Computed values

| Compound | Space group | Case | Theory | Result | measured |
|---|---|---|---|---|---|
| InN | - | (0001) biaxial strain, ε∥ = +2.4%, ε⊥ = 0 | GFN1-xTB (tight binding) | lowest zone-centre optic mode frequency (negative when imaginary) 68.59 1/cm | - |
| tetragonal BaSr2Hf3O9 | P4/mmm, #123 | - | SevenNet-l3i5 (machine-learned potential) | lowest zone-centre optic mode frequency (negative when imaginary) 19.62 1/cm | - |
| orthorhombic Hg2ZnTe3 | Imm2, #44 | -0.75% equibiaxial strain in (010) | Stillinger-Weber (force field) | lowest zone-centre optic mode frequency (negative when imaginary) 46.21 1/cm | - |
| 3C-SiC | F-43m | +1% biaxial strain in the (111) plane, other dimensions held | Tersoff (force field) | lowest zone-centre optic mode frequency (negative when imaginary) 960.0 1/cm | - |
| Cs2SiF6 | Fm-3m | -1% uniaxial strain along [111] | r²SCAN+D3(BJ) | lowest zone-centre optic mode frequency (negative when imaginary) 69.02 1/cm; average high-frequency dielectric constant 1.991; n∞ (orientational average) 1.411; signed birefringence (nε − nω) 0.000 | unstrained Cs2SiF6 (cubic, Fm-3m): refractive index = 1.391 (at 589 nm) |
| CaTiO3 | P4mm | - | SevenNet-l3i5+D3(BJ) (machine-learned potential) | lowest zone-centre optic mode frequency (negative when imaginary) 125.2 1/cm | - |
| In3BAl2N6 | Cm | - | PET-OMAD-S (machine-learned potential) | lowest zone-centre optic mode frequency (negative when imaginary) -392.8 1/cm | - |
| HfZrTi2S8 | P3m1 | - | PET-MAD-S 1.6+D3(BJ) (machine-learned potential) | lowest zone-centre optic mode frequency (negative when imaginary) 20.16 1/cm | - |
| rhombohedral Na4MnSiF12 | R-3m, #166 | - | MACE-MPA-0 (machine-learned potential) | lowest zone-centre optic mode frequency (negative when imaginary) -114.8 1/cm | - |
| wurtzite SiGe | P63mc | +2.4% uniaxial strain along [11-20], other dimensions held | PBEsol | lowest zone-centre optic mode frequency (negative when imaginary) 63.06 1/cm | - |
| Cd2SnGeO6 | R3 | - | MACE-MPA-0 (machine-learned potential) | lowest zone-centre optic mode frequency (negative when imaginary) 78.94 1/cm | - |
| CuPt-ordered InP0.5As0.5 | R3m, #160 | -1.5% equibiaxial strain in (0001) | GFN1-xTB (tight binding) | lowest zone-centre optic mode frequency (negative when imaginary) 26.07 1/cm | - |
| GaN | - | (11-20) biaxial strain, ε∥ = +3%, ε⊥ = 0 | PBEsol | lowest zone-centre optic mode frequency (negative when imaginary) 152.2 1/cm | - |
| ZrPtSe4 | P2/c | +0.5% biaxial strain in the (100) plane | PBE+D3(BJ) | lowest zone-centre optic mode frequency (negative when imaginary) -50.75 1/cm | - |
| 2H-InAs | - | -1% equibiaxial strain in (0001) | PBE | lowest zone-centre optic mode frequency (negative when imaginary) 36.84 1/cm | - |
| cubic ZrCu2Au | Fm-3m, #225 | - | MACE-MPA-0 (machine-learned potential) | lowest zone-centre optic mode frequency (negative when imaginary) 103.0 1/cm | - |
| hexagonal Re3N2S3 | P-62m, #189 | - | PET-OMAD-S (machine-learned potential) | lowest zone-centre optic mode frequency (negative when imaginary) -143.3 1/cm | - |
| hexagonal BN | P-6m2, #187 | pressure: 0.5 GPa | rev-vdW-DF2 | lowest zone-centre optic mode frequency (negative when imaginary) 52.43 1/cm | - |
| ScNb3Al12 | P4mm | - | MACE-MPA-0 (machine-learned potential) | lowest zone-centre optic mode frequency (negative when imaginary) 80.35 1/cm | - |
| rhombohedral Bi2Te3 | R-3m, #166 | -0.8% equibiaxial strain in (0001) | PET-OMAD-S+D3(BJ) (machine-learned potential) | lowest zone-centre optic mode frequency (negative when imaginary) 45.54 1/cm | - |
| Mg2Ni2Sn | P4/mbm | - | SevenNet-0 (machine-learned potential) | lowest zone-centre optic mode frequency (negative when imaginary) 35.34 1/cm | - |
| rhombohedral Cs2Tl2Br3F3 | R3m, #160 | - | PET-MAD-S 1.6 (machine-learned potential) | lowest zone-centre optic mode frequency (negative when imaginary) -37.64 1/cm | - |
| SnSi7 | P-43m | - | LDA | lowest zone-centre optic mode frequency (negative when imaginary) 97.35 1/cm | - |
| B2 RuAl | Pm-3m | +1.6% uniaxial strain along [001] | PET-MAD-S 1.6 (machine-learned potential) | lowest zone-centre optic mode frequency (negative when imaginary) 314.9 1/cm | - |